Crystal, Symmetry, System, Method, Remark, ²⁹Si HFC Axx (principal value of smallest magnitude) [MHz], Median-magnitude eigenvalue of A(²⁹Si) [MHz], Largest-magnitude principal component of A(²⁹Si) [MHz]
Si-I, -, "Zn_Si–Zn_Si pair, charge +1, spin 1/2, about C2h symmetry, nucleus: Si with 4 Si at 2.35 to 2.36 Å, 3.82 Å from the atom with the most spin, mean of 2 alike", DFT-HSE06, probably depends on the cell's size; sensitive to the k-mesh; the isotropic part lacks core polarization, -1.04, -1.04, -8.28
4H-SiC, P6₃mc, "V_Si–N_C pair, 4H polytype, charge -1, spin 1, on the hexagonal site of C and the quasi-cubic site of Si, about Cs symmetry, nucleus: Si with 4 C at 1.82 to 1.92 Å, 3.67 Å from the atom with the most spin", DFT-HSE06, the isotropic part lacks core polarization, 11.4, 11.4, 11.7